First-principles data

* amorphous HfO2, reaction Hf-O + H2O → Hf-OH + H-O of one molecule with one Hf-O bond, at one 2.2 Å bond picked as typical, with the attacked Hf bonded to 6 O, and the leaving O to 4 Hf at angles of 99°, 102° and 105° to the bond, with the molecule beside it, before it reacts: r2SCAN+rVV10 (remark: a learned potential made the glass; other bonds change too) separation between the Hf under attack and the departing O 2.20 Å, distance of the molecule's oxygen atom from the attacked hafnium atom 4.05 Å, distance between the O of the molecule and the transferred H 1.02 Å, distance between the leaving-group oxygen and the transferring hydrogen 5.41 Å